DFT results

Si2BP (space group No. 122) | the Wannier-Mott model (on r2SCAN's masses and permittivity) | binding energy of the exciton by the Wannier-Mott model 0.019 eV | radius of the exciton by the Wannier-Mott model 37.3 Å
olivine-type Mg2SiS4 | the Wannier-Mott model (on r2SCAN's masses and permittivity) | binding energy of the exciton by the Wannier-Mott model 0.197 eV | radius of the exciton by the Wannier-Mott model 7.9 Å